* Gd3In5O12 (P-3m1): r2SCAN meta-GGA bulk modulus K 157 GPa
* columbite-type NiV2O6 (Pbcn): r2SCAN+U bulk modulus K 168 GPa
* cubic BaBiO3 (Fm-3m): r2SCAN meta-GGA bulk modulus K 121 GPa [expt.: BaBiO3 (C2/m): bulk modulus = 157 GPa (high-pressure X-ray diffraction)]
* monoclinic ZrP2O5F4 (P21/m): r2SCAN+rVV10 bulk modulus K 22 GPa
* cubic Mn3ZnCuLiO8 (P213): r2SCAN+U bulk modulus K 164 GPa
* Hf2ZrTaFe8 (P3m1): r2SCAN meta-GGA bulk modulus K 153 GPa
* cubic antiperovskite Mg3SbN: r2SCAN meta-GGA bulk modulus K 86 GPa
* tetragonal CsClO4 (P4/nmm): r2SCAN meta-GGA bulk modulus K 17 GPa [expt.: CsClO4 (Pnma): bulk modulus = 15 GPa]
* trigonal ZrGeSiO6 (P312): r2SCAN meta-GGA bulk modulus K 251 GPa
* orthorhombic Rh2Se3 (Pbcn): r2SCAN+rVV10 bulk modulus K 140 GPa
* tetragonal Ga2Mn (P4/mmm): r2SCAN meta-GGA bulk modulus K 78 GPa
* Ca5Fe6O14 (R-3): r2SCAN meta-GGA bulk modulus K 94 GPa
* orthorhombic TaRuK2O6 (Cmmm): r2SCAN meta-GGA bulk modulus K 195 GPa
* TaVB2C (P3m1): r2SCAN meta-GGA bulk modulus K 308 GPa
* monoclinic Al9Mn2 (P21/c): r2SCAN meta-GGA bulk modulus K 75 GPa
* NdCr2Fe2Al8 (Fmmm): r2SCAN meta-GGA bulk modulus K 101 GPa
* B2O3 (P21/m): r2SCAN meta-GGA bulk modulus K 248 GPa [expt.: B2O3 (amorphous): bulk modulus = 13 GPa (adiabatic)]
* monoclinic GdLa4O7 (Cm): r2SCAN meta-GGA bulk modulus K 116 GPa
* monoclinic ZrMgLu3N5 (Cm): r2SCAN meta-GGA bulk modulus K 187 GPa
* monoclinic Ni3Ca6LiO12 (C2): r2SCAN meta-GGA bulk modulus K 122 GPa
* orthorhombic PrH3 (Pnnm): r2SCAN meta-GGA bulk modulus K 79 GPa
* tetragonal AlInMnCrTi4 (P4/mmm): r2SCAN meta-GGA bulk modulus K 123 GPa
* rhombohedral Nb2CN (R-3m): r2SCAN meta-GGA bulk modulus K 315 GPa
* triclinic BeYSiBO6 (P-1): r2SCAN meta-GGA bulk modulus K 155 GPa
* CuSO4·5H2O (P-1): r2SCAN+rVV10 bulk modulus K 39 GPa
* Bi2MgSnO8 (Imm2): r2SCAN+rVV10 bulk modulus K 156 GPa
* trigonal TcTi2Mn3O9 (P3c1): r2SCAN+U bulk modulus K 187 GPa
* VSI (Pnma): r2SCAN+rVV10 bulk modulus K 29 GPa
* tetragonal Zn4RuLa2 (P4/nmm): r2SCAN meta-GGA bulk modulus K 85 GPa
* cubic MnLiK2H6 (Fm-3m): r2SCAN meta-GGA bulk modulus K 30 GPa
* tetragonal ZnCdB2As4 (I-42m): r2SCAN+rVV10 bulk modulus K 92 GPa
* Mn2MoSi (Fm-3m): r2SCAN meta-GGA bulk modulus K 285 GPa